{"formula": "AlN (aluminum nitride)", "case": "vacancy–H complex (V_N–Hᵢ), most stable geometry for each charge state", "xc": "DFT-HSE06", "remark": "not checked against measurements", "minimum eigenvalue of the elastic dipole tensor P(q = -2), electron chemical potential at the VBM (positive for a defect that expands the host) [eV]": -2.4, "intermediate principal value of the elastic dipole tensor (positive = expansive) for charge state -2, Fermi level at the VBM [eV]": 8.8, "highest principal component of the elastic dipole tensor, P_max (charge state -2, Fermi level at the valence band maximum, positive for expansion of the host) [eV]": 12.5}
{"formula": "gaseous InEt3⁻", "case": "doublet, anion of: triethylindium", "xc": "ωB97X-D3(BJ)", "zero-point energy [eV]": 5.200}
{"formula": "bare molybdenum(110)", "case": "reaction HfI4 → HfI3* + I*, supercell area 1.12 nm², p_gas = 10 Pa", "xc": "transition-state theory on optB88-vdW//r2SCAN+rVV10", "remark": "r2SCAN+rVV10 missed its lab check on sticking probabilities; no saddle was found; the path is probably at a poor site", "log10 of the forward rate per site in s⁻¹ at 250 °C, ignoring the reverse reaction": 3.9}
{"formula": "C absorbed interstitially just under the (111) surface of Ir", "case": "1.7 C atoms/nm², lowest-energy site 2.15–4.3 Å below the surface", "xc": "rev-vdW-DF2", "max. host atom displacement [Å]": 0.15, "host-lattice strain energy [eV]": 0.84}
{"formula": "amorphous MgSiO3", "case": "reaction Mg-O + H2O → Mg-OH + H-O of one molecule with one Mg-O bond, at one 3.04 Å bond picked as typical, with the attacked Mg bonded to 5 O, and the leaving O to 2 Si at angles of 77° and 149° to the bond", "xc": "r2SCAN on r2SCAN+rVV10 geometries", "remark": "barely checked against measurements; a learned potential made the glass; other bonds change too; probably about 0.2 eV too low, to judge by coupled cluster on molecules; the search is unsure in glasses with a metal; the attacked bond doesn't fully break; counted from a lower form of the glass", "transition-state energy relative to the gas-phase molecule and pristine glass [eV]": 1.13}
{"formula": "reaction cyclo[C(CH(CH3)2)CHCH2C(CH3)CHCH]* → cymene* + H* on Ru(0001)", "case": "cymene: p-cymene", "xc": "r2SCAN+rVV10//rev-vdW-DF2", "remark": "the same calculation in rev-vdW-DF2 missed its lab check", "transition-state energy relative to the adsorbed reactant [eV]": 0.46}
{"formula": "substitutional point defect Se_N in an unsupported h-BN monolayer", "xc": "DFT-HSE06", "remark": "depends on the cell's size; not checked against measurements", "formation energy when neutral (from solid Se and N2 gas) [eV]": 5.66}
{"formula": "amorphous Al₂O₃ with 7.2 OH/nm²", "case": "reaction [C6H5N]H* + AlMe3 → [C6H5N]AlMe2* + CH4 (AlMe3 = trimethylaluminium) at a full inhibitor layer of aniline (bound by aniline + OH* → C6H6N* + H2O; 4.5 per nm²), supercell area 1.11 nm², p_gas = 10 Pa", "xc": "transition-state theory on rev-vdW-DF2//r2SCAN+rVV10", "remark": "not checked against measurements; one patch of a glass that a learned potential made; the slab has a lower form; with estimated vibrations", "common logarithm of the forward reaction rate coefficient (per second, from the adsorbed state) at 250 °C": -7.3}
{"formula": "bare NiAl (110) substrate", "case": "surface Al atom (bonded to 6 Ni and 4 Al, and to B of the adsorbate; level with the adsorbate-free surface's top heavy atom; one of 2 alike) beside reacted B2H6 (split into B2H5 (on Al and Ni) and H (on Ni)), surface concentration Γ = 1.08 nm⁻²", "xc": "RPBE ΔSCF on r2SCAN+rVV10 geometries", "remark": "its lab check passed, but had no case like this; other products may be lower", "Al 2p3/2 core-level shift with respect to the substrate line [eV]": 0.25}
{"formula": "monoclinic HfO2", "sg": "P21/c", "case": "Ti on Hf's site next to interstitial H, charge 0, spin 1/2, about C1 symmetry, nucleus: O with 1 Ti at 2.09 Å and 3 Hf at 2.12 to 2.22 Å, 2.09 Å from the atom with the most spin", "xc": "DFT-HSE06", "¹⁷O HFC principal value A_ii (lowest in magnitude) [MHz]": 4.38, "¹⁷O principal hyperfine coupling constant (middle by magnitude) [MHz]": 5.51, "¹⁷O principal hyperfine coupling constant (largest in magnitude) [MHz]": -5.58, "core contribution to the ¹⁷O Fermi contact term [MHz]": 1.25}
{"formula": "alpha-silicon nitride", "sg": "No. 159", "case": "In-for-Si substitution, at the 6c position, 4 × N at ⟨d⟩ = 1.74 Å", "xc": "DFT-r2SCAN", "no. of unpaired e⁻ (charge +1)": 0.0, "no. of unpaired e⁻ (charge 0)": 1, "no. of unpaired e⁻ (charge -1)": 0.0, "no. of unpaired e⁻ (charge -3)": 0.0}
{"formula": "free-standing ZrO₂ slab (parent phase: tetragonal P42/nmc, orientation: (110), cation layers: 6)", "case": "indexed with a = 3.6 Å, b = 3.6 Å, c = 5.2 Å, O adatoms in a peroxo configuration, 2 per 26 Å² cell on each face", "xc": "r2SCAN+rVV10", "remark": "not checked against measurements", "cation interlayer distance d_1,2, counted from the surface and averaged over the two sides of the slab [Å]": 2.527, "cation interlayer distance d_2,3, counted from the surface and averaged over the two sides of the slab [Å]": 2.543, "cation interlayer distance d_3,4, counted from the surface and averaged over the two sides of the slab [Å]": 2.543}
{"formula": "Al", "sg": "Fm-3m", "case": "free-standing 0.45 nm diameter [111] nanowire, 7 atoms per repeat", "xc": "PBEsol on rescaled r2SCAN geometries", "remark": "this method missed its lab check on elements' work functions; may not be converged in k-points", "work function Φ [eV]": 4.40}
{"formula": "diamond-cubic Ge", "sg": "Fd-3m", "case": "Sn on Ge's site next to interstitial H, net spin 1 μB at charge 0 and 0 μB at charge -1", "xc": "DFT-r2SCAN", "remark": "one charge is never the lowest (negative U); the carrier changes its orbital on the way; such barriers missed their lab check, and real ones can be far lower", "activation barrier for capture of an electron at charge 0, Marcus model [eV]": 0.23, "Marcus hole-capture barrier, q = -1 [eV]": 0.00}
{"formula": "indium gallium oxide (amorphous, 3 In per 1 Ga)", "case": "O atom (bonded to 2 In and 1 Ga; 3.63 Å from the defect) at interstitial H (charge -1; as a hydroxyl; nearest metals In at 2.6 Å, In at 2.8 Å, In at 2.8 Å, In at 2.9 Å and Ga at 3.0 Å)", "xc": "DFT-r2SCAN", "remark": "not checked against measurements; a learned potential made the glass; the structure isn't a minimum in HSE06; it may ionize in a larger cell; metals trap two of the electrons, and in HSE06 such forms are almost never as stable as charge +1; includes a lasting rearrangement of the glass; without the cell's charged background, about 0.2 eV higher per unit of positive charge; with the core hole its sign may differ", "initial-state ΔBE(O 1s) vs. the O mean in the defect-free film [eV]": -0.13, "initial-state contribution to the O 1s binding energy shift, referenced to the same atom with no defect present [eV]": -0.07}
{"formula": "hexagonal GaN (gallium(III) nitride)", "sg": "No. 186", "case": "intrinsic I_2 fault on the (0001) plane, p-type, carrier concentration 10×10²⁰ cm⁻³", "xc": "LDA on r2SCAN geometries", "remark": "not checked against measurements", "fault energy per unit area [mJ/m²]": 40.3}